Calculated properties

When the V_Zr defect in monoclinic ZrO2 (charge -1, spin 1/2, about C1 symmetry, nucleus: Zr with 7 O at 1.92 to 2.75 Å, 2.75 Å from the atom with the most spin) is calculated with DD-PBE0 on HSE06 geometries (remark: the state is in doubt; the isotropic part lacks core polarization), the axial ⁹¹Zr hyperfine coupling b (A∥ = a + 2b) is 0.09 MHz.
We ran PBEsol on HSE06 geometries on the (O_i–H_i) defect complex in ordered Hf0.5Zr0.5O2 in Pc (polar orthorhombic phase, Hf and Zr in alternate (001) planes, charge 0, spin 1/2, about C1 symmetry, nucleus: Zr with 7 O at 2.10 to 2.24 Å, 3.6 Å from the atom with the most spin) (remark: this charge is never the stable one; the isotropic part lacks core polarization) and found that its axial ⁹¹Zr hyperfine coupling b (A∥ = a + 2b) is -0.91 MHz.